Q: What does HSE06-D3(BJ)//r2SCAN+rVV10 with a CCSD(T) cluster correction give for the etch step (*O)SiF3 + PF3(g) → *OPF2 + SiF4(g) (PF3 breaking the last Si-O back bond; once the site has reacted with 2 HF) on amorphous SiO2 surface with a coverage of 4.1 OH/nm² (Si site with initial Si-F bond lengths of 1.56, 1.57 and 1.57 Å and Si-O of 1.60 Å, cleavage of the 1.60 Å bond, 1.45 nm² surface cell) (remark: r2SCAN+rVV10 missed its lab check on barriers; a higher saddle may lie on the way; one patch of a glass that a learned potential made; one site of one small amorphous model; the surface is metastable, as it has a lower form)?
A: The activation energy E_a with respect to the adsorbed reactant state is 1.99 eV, the TS energy relative to isolated reactants is 1.68 eV, the E_a,rev (from adsorbed products) is 1.56 eV and the overall energy barrier (largest increase from any state to a subsequent one, including desorption) is 1.99 eV.